{"compound": "TaNbC2", "space_group": "P4/mmm", "method": "SCAN", "average volume per atom [Å³/atom]": 11}
{"compound": "SnZnSSe", "space_group": "P-6m2", "method": "TPSS", "remark": "doubtful: it includes the strain energy of another functional's geometry", "formation energy from the elements [eV/atom]": -0.4}
{"compound": "VMoSe4", "space_group": "P-6m2", "method": "rev-vdW-DF2", "formation energy from the elements [eV/atom]": -0.7}
{"compound": "ZrSn2S6", "system": "free-standing 2D crystal", "method": "LDA", "formation energy from the elements [eV/atom]": -0.8}